| Crystal | Symmetry | Functional | Result |
|---|---|---|---|
| InBiTe3 | P2_1/m | r2SCAN+rVV10 shifted to the HSE06 gap | real part of the refractive index at 589 nm with the electric field 29° off the a axis 3.89; refractive index n_b at 589 nm 4.15; refractive index at 29° from [001] at a wavelength of 589 nm 4.20 |
| InNi2SeS2 | Cc | r2SCAN shifted to the HSE06 gap | real part of the refractive index at 589 nm with the electric field 6° off the a axis 3.79; refractive index n_b at 589 nm 3.20; principal refractive index at 589 nm (axis nearly normal to the ab plane) 3.80 |
| Bi3SCl7 | P3m1 | r2SCAN+rVV10 shifted to the HSE06 gap | n(E ⊥ c) at 589 nm 2.35; refractive index at 589 nm for light polarized along c 2.23 |
| Al2HgCsCl8 | R-3 | r2SCAN+rVV10 shifted to the HSE06 gap | n(E ⊥ c) at 589 nm 1.78; refractive index at 589 nm for light polarized along c 1.77 |